First-principles data

At the mBEEF level, tetragonal ordered Hf₀.₅Ti₀.₅Au in P4mm (under 5 GPa) shows a density of states within about 0.2 eV of the Fermi level of 0.476 states/eV per atom and a mean Fermi velocity of 4.679 10⁵ m/s.
At the HISS level, Pd5Cu in P4/mmm shows a density of states within about 0.2 eV of the Fermi level of 0.668 states/eV per atom.
According to DFT-HSE06, orthorhombic Hf₂WN₃ in Immm has a density of states within about 0.2 eV of the Fermi level of 0.219 states/eV per atom.
According to DFT-HSE06, Mo4Pt3Ag in Cmm2 has a density of states within about 0.2 eV of the Fermi level of 0.461 states/eV per atom.
At the LDA (VWN) level, BaAuCu in P-6m2 shows a density of states within about 0.2 eV of the Fermi level of 0.394 states/eV per atom and a mean Fermi velocity of 5.669 10⁵ m/s.
According to OFR2, orthorhombic SrAuZn₂Ga in Imm2 has a density of states within about 0.2 eV of the Fermi level of 0.472 states/eV per atom.
At the v2-sregTM level, tetragonal Ta₂W₂Mo in I4mm shows a density of states within about 0.2 eV of the Fermi level of 0.512 states/eV per atom.
According to BEEF-vdW, tetragonal AgCu₈ in I4/mmm (under biaxial strain of +1.6% in the (001) plane) (remark: doubtful: the k-mesh, or the interpolation on it, may be too coarse) has a density of states within about 0.2 eV of the Fermi level of 0.297 states/eV per atom.
At the DFT-r2SCAN level, LiRh2Mg in Fm-3m shows a density of states within about 0.2 eV of the Fermi level of 0.981 states/eV per atom and a mean Fermi velocity of 4.031 10⁵ m/s.
According to rSCAN, orthorhombic Cu₂CdSnSe₂Te₂ in Fmm2 has a density of states within about 0.2 eV of the Fermi level of 0.041 states/eV per atom.
At the MS1 level, orthorhombic LaAuIn₂Si in Imm2 shows a density of states within about 0.2 eV of the Fermi level of 0.273 states/eV per atom.
According to DFT-PBEsol, orthorhombic TaRuIrAl in Pmmm has a density of states within about 0.2 eV of the Fermi level of 0.471 states/eV per atom, a mean Fermi velocity of 4.968 10⁵ m/s, a shear modulus (Hill average) of 103.5 GPa, a Young's modulus (Hill average) of 274.0 GPa, a Drude plasma energy (mean over directions) of 4.887 eV and a resistivity times mean free path, ρλ (mean over directions) of 11.82 10⁻¹⁶ Ω m².
At the TASK level, Pb4GeSn3 in Amm2 (-2.4% biaxial strain in the (010) plane, other dimensions held) shows a density of states within about 0.2 eV of the Fermi level of 0.115 states/eV per atom.
According to DFT (LDA), tetragonal La₂AlCd in P4/mmm has a density of states within about 0.2 eV of the Fermi level of 0.826 states/eV per atom and a mean Fermi velocity of 3.302 10⁵ m/s.
According to LDA+SOC, MnPt5 in Cmmm (-2% biaxial strain in the (010) plane) has a density of states within about 0.2 eV of the Fermi level of 1.110 states/eV per atom, a largest spin moment on one atom of 3.498 μB and a largest orbital moment on one atom, in size of 0.049 μB.
According to DFT-HSE06, cubic Sc₆Al₂NO in Fm-3m has a density of states within about 0.2 eV of the Fermi level of 0.461 states/eV per atom, a shear modulus (Hill average) of 88.50 GPa, a Young's modulus (Hill average) of 210.4 GPa, an elastic constant C11 of 226.0 GPa, an elastic constant C12 of 56.12 GPa and an elastic constant C44 of 90.95 GPa.